| Formula | Space group | System | Theory | Result |
|---|---|---|---|---|
| Ti4TaAg3 | P4/mmm, No. 123 | - | AM05 | DOS within ~0.2 eV of E_F 1.191 states/eV per atom |
| Ti5Cr | P4/mmm | - | PBEsol+SOC | DOS within ~0.2 eV of E_F 1.797 states/eV per atom |
| B2Al2N3As | Pmm2, No. 25 | - | HSE | DOS within ~0.2 eV of E_F 0.144 states/eV per atom |
| InGaAl2N3Sb | Pm, No. 6 | keeping the InGaAl2N3As lattice | LDA | DOS within ~0.2 eV of E_F 0.199 states/eV per atom |
| ordered Zn0.25Cd0.75O | Pmmm, No. 47 | - | LDA | DOS within ~0.2 eV of E_F 0.128 states/eV per atom |
| Sr5Ga | P4/mmm, No. 123 | - | HSE | DOS within ~0.2 eV of E_F 0.771 states/eV per atom |
| Mg3Sc4Al | P4/mmm | - | HISS | DOS within ~0.2 eV of E_F 0.533 states/eV per atom |
| TiVRuC | P-3m1, No. 164 | - | GGA-PBEsol | DOS within ~0.2 eV of E_F 0.679 states/eV per atom; polycrystalline shear modulus in the Voigt-Reuss-Hill approximation 74.45 GPa; VRH-averaged elastic modulus E 202.9 GPa; elastic stiffness coefficient c11 417.0 GPa; elastic stiffness coefficient c12 166.4 GPa; elastic stiffness coefficient c13 150.1 GPa |
| V2MoRu | Fm-3m, No. 225 | - | rSCAN | DOS within ~0.2 eV of E_F 0.486 states/eV per atom |
| ordered AgGe0.5Si0.5Te2 | Fmm2, No. 42 | - | LDA | DOS within ~0.2 eV of E_F 0.061 states/eV per atom |
| V4CN3 | Pmm2 | on the lattice of Ta4CN3 | mBEEF | DOS within ~0.2 eV of E_F 0.766 states/eV per atom |
| NbCoNiAl | F-43m, No. 216 | under an applied pressure of 4.5 GPa | mBEEF | DOS within ~0.2 eV of E_F 0.634 states/eV per atom; average band velocity magnitude at E_F 3.111 10⁵ m/s; spin polarization near the Fermi level -50.37 %; largest atomic spin magnetic moment 1.429 μB |
| PdAuCu | I4mm, No. 107 | keeping the PdAuAg lattice | LAK | DOS within ~0.2 eV of E_F 0.417 states/eV per atom; average band velocity magnitude at E_F 6.826 10⁵ m/s |
| Hf5Zn | P-62m, No. 189 | - | r²SCAN | DOS within ~0.2 eV of E_F 0.683 states/eV per atom; polycrystalline shear modulus in the Voigt-Reuss-Hill approximation 58.73 GPa; VRH-averaged elastic modulus E 148.9 GPa; elastic stiffness coefficient c11 181.5 GPa; elastic stiffness coefficient c12 58.61 GPa; elastic stiffness coefficient c13 72.35 GPa |
| Sn5Si2C | Cmm2, No. 35 | - | HSEsol | DOS within ~0.2 eV of E_F 0.309 states/eV per atom |
| Zr5Ir | Cmmm, No. 65 | keeping the Nb5Ir lattice | WC | DOS within ~0.2 eV of E_F 1.173 states/eV per atom |